Crystal & Space group & Method & Energy of formation [eV/atom] \\
\hline
PbAl$_2$O$_4$ & P6$_3$22 & PBEsol & -2.42 \\